DFT results

At the rev-vdW-DF2 level, the reaction CH2CHO* → CH2CO* + H* on Pt(111) (remark: not checked against measurements) shows a reaction energy with each species adsorbed separately of -0.66 eV.
According to optB88-vdW//rev-vdW-DF2, the reaction Al(acac)I* → Al(acac)* + I* on Al-terminated NiAl(100) (acac: acetylacetonate) (remark: this method puts whole depositions too far uphill) has a reaction energy with each species adsorbed separately of 0.35 eV.
At the rev-vdW-DF2 level, the surface reaction RuCl4(ads) + H(ads) → RuCl3(ads) + HCl(ads) on Al/Ru-terminated RuAl(110) (remark: this method puts whole depositions too far uphill) shows a reaction energy with each species adsorbed separately of 1.96 eV.
According to r2SCAN+rVV10//rev-vdW-DF2, the reaction Cu(hfac)(cod)* → Cu(cod)* + hfac* on Al/Cu-terminated θ-CuAl2(101) (cod: 1,5-cyclooctadiene, hfac: hexafluoroacetylacetonate) (remark: this method puts whole depositions too far uphill; the surface itself rearranges) has a reaction energy with each species adsorbed separately of -0.45 eV.
According to r2SCAN+rVV10, the reaction AsH2C(CH3)3(g) → AsHC(CH3)3* + H* (dissociative adsorption) at the two atoms of one dimer (bare As and bare As) on clean AlAs(001)-c(4×4)β (the dimer is the middle one of its block, 1.28 nm² cell) (remark: not checked against measurements; other bonds change too) has an energy of reaction, from isolated reactants to product of 0.77 eV.
At the RPBE//rev-vdW-DF2 level, the reaction Si3H8* → SiH3SiHSiH3* + H* on Co/Si-terminated CoSi(100) precovered with 13.7 Si per nm² (1.17 nm² cell) (remark: not checked against measurements) shows a reaction energy with each species adsorbed separately of -1.36 eV.
According to optB88-vdW//rev-vdW-DF2, SiCl2SiCl3* dissociation into SiCl3* + SiCl2* on the silicon-terminated (210) surface of HfSi (b < c < a setting) (remark: not checked against measurements) has a reaction energy with each species adsorbed separately of -0.73 eV.
According to RPBE//rev-vdW-DF2, the reaction CH3CH2I* → CH2CH2I* + H* on Ir(111) precovered with 1.9 (MeCp) per nm² (1.61 nm² cell) (remark: not checked against measurements) has a reaction energy with each species adsorbed separately of 0.40 eV.
At the r2SCAN+rVV10//rev-vdW-DF2 level, the reaction H2* → 2 H* on Ru(10-15) precovered with 2.4 Me-amd per nm² (1.69 nm² cell, Me-amd: N,N'-dimethylacetamidinate) (remark: not checked against measurements; an adsorbed state may be short-lived; it may split as it lands) shows a reaction energy with each species adsorbed separately of -0.77 eV.
According to r2SCAN+rVV10//rev-vdW-DF2, the bond-breaking step that turns adsorbed CHCHCHCHCCH into adsorbed CHCCHCHCHC plus hydrogen adatom on N/Ti-terminated TiN(100) (remark: not checked against measurements) has a reaction energy with each species adsorbed separately of 0.84 eV.
At the HSE06-D3(BJ)//r2SCAN+rVV10 level, the etch step (*Ge)GeF3 + H(g) → *Ge• + GeHF3(g) (H• breaking the last Ge-Ge back bond) on H-terminated Ge(111) with one H per top-layer Ge atom (1.25 nm² surface cell) (remark: not checked against measurements) shows a net reaction energy including product desorption, relative to the separated reactants of -0.61 eV, a final-state energy before desorption, relative to the separated reactants of -0.94 eV and an energy of the desorbed gaseous product relative to its adsorbed state of 0.33 eV.
At the rev-vdW-DF2 level, H abstraction from NH3* forming NH2* and H* on Mo(110) functionalized with 2.3 acac per nm² (1.75 nm² cell, acac: acetylacetonate) (remark: not checked against measurements; the layer rearranges into a lower form than its reference; the layer has a lower arrangement that the search missed) shows a reaction energy with each species adsorbed separately of -0.68 eV.
At the r2SCAN+rVV10 level, the reaction N-SiHCl2* + NH2 → N-SiCl2(NH2)* + H (ligand's substitution by a radical; following N-H* + SiHCl3 → N-SiHCl2* + HCl; the grafted Si is bonded to one NH of the surface) on β-Si3N4(0001) with 6.0 surface NH2 and 6.0 surface NH species per square nanometre (1.50 nm² surface cell) (remark: not checked against measurements) shows an overall reaction energy, from separated reactants to separated products of -0.78 eV.
At the RPBE//rev-vdW-DF2 level, H loss from cyclic CH2CH2CH2CH2CH2CH* to cyclic CH2CH2CH2CH2CHCH* and adsorbed H on Si-terminated Mo5Si3(110) (remark: not checked against measurements) shows a reaction energy with each species adsorbed separately of -0.03 eV.
At the r2SCAN+rVV10//rev-vdW-DF2 level, the reaction HfHCp(NH)Cl* → HfCp(NH)Cl* + H* on Hf/N-terminated HfN(100) (remark: this method puts whole depositions too far uphill) shows a reaction energy with each species adsorbed separately of 0.45 eV.
At the optB88-vdW//rev-vdW-DF2 level, the dissociation of adsorbed CH3C(CH)N into adsorbed CH3CN and CH on Ni/Si-terminated NiSi(010) (lattice parameters b < a < c) (remark: not checked against measurements) shows a reaction energy with each species adsorbed separately of 0.05 eV.